Computed values

compound  symmetry  system  method  remark  net magnetic moment [μB per atom]
(11$\bar{2}$0) PtPdNi$_{2}$ surface  R$\bar{3}$m, no. 166  8.0 Å thin film  hybrid DFT (HSE06)  -  0.71
(110) ScTi$_{4}$In$_{5}$ surface  P4/mmm, no. 123  8.5 Å thin film  HSE03  doubtful  0.53
Ru2CoCu  P-6m2  -  DFT (PBEsol)  doubtful  0.22
VO  -  (11-20) film, about 9 Å thick, with Se for the outermost O  DFT (PBEsol)  -  0.02